First-principles data

wurtzite SiGe (space group P63mc) by DFT (PBE) (remark: doubtful: it includes the strain energy of another functional's geometry) -> structural energy difference relative to the R3 form 4.66 meV per atom